Cu2MgO4 (I41/a), interstitial Cu, in equilibrium with the phases into which the crystal would decompose by r2SCAN with HSE06 band edges (remark: further charges may be stable) -> formation energy E_f of the defect with charge +3 for a Fermi level at the top of the valence band -0.32 eV, formation energy E_f of the defect with charge +2 for a Fermi level at the top of the valence band 0.07 eV, formation energy E_f of the defect with charge +1 for a Fermi level at the top of the valence band 1.36 eV
8H-ZnS, sulfur-on-zinc antisite, on the 2b lattice site, (x, y, z) = (1/3, 2/3, 0.75) by HSE06 -> (2+/1+) level relative to the valence band maximum 0.07 eV, (2+/1+) level's depth below the conduction band minimum 3.32 eV, (1+/0) level relative to the valence band maximum 0.68 eV, donor ionization energy (1+/0) 2.71 eV, acceptor ionization energy (0/1-) 2.07 eV, (0/1-) level's depth below the conduction band minimum 1.31 eV